DFT results

With r²SCAN+rVV10//rev-vdW-DF2, we obtain for the C adatom layer on the Si/Ti-terminated TiSi2(131) slab (Strukturbericht C54, bulk lattice parameters a < b < c) (1.11 nm² cell) (remark: not checked against measurements; the surface itself rearranges; at best metastable in rev-vdW-DF2; may be far too high, as forms that rebuild the surface were set aside) an integral formation energy per adsorbate at 10.9 nm⁻², CH4(g)/H2(g) references of 2.09 eV.